Computed values

CoTaSe5 [Cmcm], on the lattice of TaCoTe5 / r2SCAN+rVV10 / magnetic moment: 0.22 μ_B/atom